DFT results

low-density a-InGaZnO<sub>4</sub> model with ρ = 5.24 g·cm⁻³, O atom (bonded to 2 In, 1 Ga and 1 Zn; to 1 In, 1 Ga and 1 Zn without the defect; 3.97 Å from the defect) at an O vacancy (charge 0; the missing O was bonded to 2 In and 2 Zn; nearest metals In at 2.1 Å, In at 2.1 Å, Zn at 2.5 Å, Zn at 2.6 Å and Ga at 3.7 Å) / HSE06 on r2SCAN geometries (remark: such values missed their lab check; a learned potential made the glass; includes a lasting rearrangement of the glass) / NQCC C_Q for ¹⁷O: 2.26 MHz